Computed values

[optB88-vdW] Cd3HgTe4 [Pm], uniaxially strained by +1.5% along [010]: atomic volume = 37.2 Å3/atom
[PBEsol] TiTaNbC3 [I4mm], +1.6% (001) biaxial strain: average DOS within approximately ±0.2 eV of the Fermi level = 0.326 states/eV per atom, E_strain = 12.57 meV atom⁻¹, average in-plane normal stress (+ tensile, − compressive) = 11.32 GPa